When polar orthorhombic (Pca21) Hf₀.₅Zr₀.₅O₂ with Tm on 6.25% of the cation sites and compensating vacancies on 1.56% of the O sites (stress-free, single Hf₁₅Zr₁₅Tm₂O₆₃ special quasirandom structure, lowest-barrier path found without constraints for polarization reversal in 32 formula units) is calculated with HSE06 on r2SCAN+rVV10 geometries (remark: not checked against measurements), the switching barrier is 39.2 meV per formula unit.
When the nitrogen-vacancy–hydrogen complex near the interface of Al₂SiO₅-capped GaN(0001) (1.5 Å inside GaN from interface 1, Al₂SiO₅/GaN on the (0001) Ga face) is calculated with DFT (r2SCAN) (remark: one site in one model; the defect moves or rebonds away from this site; the passivant doesn't stay bonded at the defect; not checked against measurements), the binding energy (positive if bound) relative to interstitial H 5.1 Å into the GaN (Fermi level at the CBM of GaN) is 1.99 eV.
When the reaction Mg-O + H2 → Mg-H + H-O of one molecule with one Mg-O bond in amorphous-phase MgSiO₃ (search over bonds of this kind, lowest result) is calculated with r2SCAN on r2SCAN+rVV10 geometries (remark: barely checked against measurements; a learned potential made the glass; probably about 0.2 eV too low, to judge by coupled cluster on molecules; the search is unsure in glasses with a metal; includes a lasting rearrangement of the glass; a higher saddle may lie on the way), the transition-state energy (relative to the free gas and the empty glass) is 1.33 eV.
We ran r2SCAN on HSE06 geometries on Al substituting for Ga adjacent to F substituting for N in wurtzite gallium(III) nitride (charge +1, spin 1/2, about Cs symmetry, nucleus: Al with 1 F at 1.81 Å and 3 N at 1.85 to 1.86 Å, part of the defect, 3.56 Å from the atom with the most spin) (remark: this charge is never the stable one) and found that its quadrupole coupling eQVzz/h of ²⁷Al is 17.5 MHz and its net spin on the atom (in its Voronoi cell) is 0.004 electrons.
When the gas-phase reaction Ta(SiCl3)Cl4 → TaCl4 + SiCl3 is calculated with a collision-limit estimate on CCSD(T)//PBE0-D3(BJ) (remark: not checked against measurements), the log10 of an upper bound on the high-pressure rate constant in s⁻¹ (200 °C) is -1.5 and the log10 of an upper bound on the high-pressure rate constant in s⁻¹ (300 °C) is 2.3.
When a surface O atom (bonded to H and Zn, and to Hf of the adsorbate; accepting an H bond from O; 0.1 Å above the adsorbate-free surface's top heavy atom) beside the adsorbed product of the step O-H* + Hf(NMe2)4 → O-Hf(NMe2)3* + HNMe2 on hydroxylated wurtzite ZnO(10-10), with 3.0 terminal OH, 3.0 bridging OH and 3.0 H₂O per nm² of surface (areal coverage of 0.75 per square nanometer) is calculated with PBEsol ΔSCF on r2SCAN+rVV10 geometries (remark: its lab check passed, but had no case like this; the product may have lower forms), the core-level O 1s binding energy (from the vacuum level of the adsorbate-free surface, calibrated to one measured line) is 536.61 eV and the core-level O 1s binding-energy shift (relative to the substrate's own line) is 1.56 eV.
When an interstitial Pt atom in Ga₇AlAs₈ (gallium aluminum arsenide) [F-43m] (ordered phase of the alloy) is calculated with DFT (r2SCAN) (remark: the spin is unsure; a lower state may be missing), the unpaired electrons (charge +1) is 1, the unpaired electrons (charge 0) is 0.0 and the local moment on the Pt atom (charge +1, in its PAW sphere) is 0.15 μB.
We ran PBEsol on HSE06 geometries on Si on Zr's site next to Sr on Zr's site in monoclinic ZrO2 [P21/c] (charge -1, spin 1/2, about C1 symmetry) (remark: this charge is never the stable one) and found that its net spin on all the O atoms is 1.01 electrons, its net spin on all the Si atoms is 0.00 electrons, its net spin on all the Sr atoms is 0.01 electrons and its net spin on all the Zr atoms is -0.01 electrons.
When 1T-TiS₂ monolayer, free-standing, with adjacent upper-face and lower-face S vacancies at minimum separation and one V atom (as adsorbed) is calculated with r2SCAN+rVV10, the Bader charge of V is 1.03 e, the Hirshfeld moment of V is 2.90 μB, the net spin moment is 1.02 μB, the shortest V-S distance is 2.39 Å and the shortest V-Ti distance is 2.82 Å.
We ran CCSD(T)//ωB97X-D3(BJ) on the gas-phase dissociative electron attachment e⁻ + WFCl5 → WCl5 + F⁻ (remark: not checked against measurements; some of this molecule's thresholds have a large triples correction) and found that its thermochemical threshold energy at 0 K is 0.39 eV.
When Cd diffusing by the vacancy mechanism in ScAl intermetallic [Pm-3m] (on the Al sublattice, in a pair with one Al vacancy) is calculated with optB86b-vdW on r2SCAN geometries (remark: not checked against measurements; the whole cell distorts, so it may depend on the cell's size; an upper bound; activation energies built on it missed their lab check), the migration barrier (in all three dimensions) is 2.52 eV and the top of the highest hop in which the guest moves (above the lowest guest-vacancy pair) is 2.30 eV.
When Fe substituting for N in dititanium nitride [P4₂/mnm] (element-rich limits at μi = μi(pure element) or where a vacancy formation energy reaches zero, other compounds neglected) is calculated with RPBE on r2SCAN geometries (remark: not checked against measurements), the solution energy (Ti-rich, Fe from bulk Fe) is 1.99 eV and the solution energy (N-rich, Fe from bulk Fe) is 5.54 eV.
We ran ωB97M-V/SMD//B3LYP-D4 on the NH₃-assisted hydrolysis of the Si–H bond in Si(OH)₃-H in aqueous solution (3 extra explicit H2O, [etchant] = 1 M, associative pathway) (remark: this method missed its lab check) and found that its gas-phase electronic part of the Gibbs energy barrier at 25 °C is 33.3 kJ/mol, its continuum solvation part of the Gibbs energy barrier at 25 °C is -17.9 kJ/mol, its zero-point part of the Gibbs energy barrier at 25 °C is 6.6 kJ/mol, its thermal enthalpy part of the Gibbs energy barrier at 25 °C is -3.7 kJ/mol and its entropic (-TΔS) part of the Gibbs energy barrier at 25 °C is 58.5 kJ/mol.
We ran r2SCAN-D4/SMD//B3LYP-D4 on In-O bond breaking by H2O, with assistance from NH₃, in the water-solvated In(OH)₂(H₂O)-OIn(OH)₂(H₂O) cluster model of In₂O₃ (with 3 extra water molecules treated explicitly, 1 mol L⁻¹ etchant, via hydrolysis) (remark: this method missed its lab check; rough, as its top isn't a saddle; the metal has fewer neighbors than in many solids, so may react far more easily than its film; the metal may hold too few waters; ωB97M-V's barriers on metals are below measured ones; forms with a further bridge, which can be much lower, were left out) and found that its Gibbs energy barrier at 25 °C (largest rise from the reactants or any minimum reached first) is 34.5 kJ/mol and its log10 of the Eyring rate per bond in s⁻¹ (25 °C, 1 mol/L of etchant) is 6.7.
We ran LC-ωPBE on a gallium dangling bond back-bonded to three arsenic atoms near the interface of HfO₂ with the (110) surface of GaAs (1.0 Å into the GaAs from interface 2, the lower (110) face of GaAs against HfO2, total charge 0, reaction: Ga• + HCl → Ga-Cl + H) (remark: one path at one site in one model; an end point may not be fully relaxed; not checked against measurements) and found that its reaction energy from separated reactants to separated products is 0.59 eV.
When the etch step (*Si)3CH + CH3(g) → (*Si)3C• + CH4(g) (CH3• taking H) on SiC (4H polytype, (000-1) surface, each top C singly H-terminated) (simulation cell of 0.98 nm²) is calculated with RPBE//r2SCAN+rVV10 (remark: r2SCAN+rVV10 missed its lab check on barriers; on the hexagonally stacked one of this polytype's two terraces; semilocal DFT tends to lower or remove radicals' barriers), the activation barrier (from the adsorbed state) is 0.33 eV, the transition-state energy (relative to the separated reactants) is 0.38 eV, the reverse barrier (from the adsorbed products) is 0.78 eV and the overall barrier (largest rise from any state to a later one, desorption included) is 0.38 eV.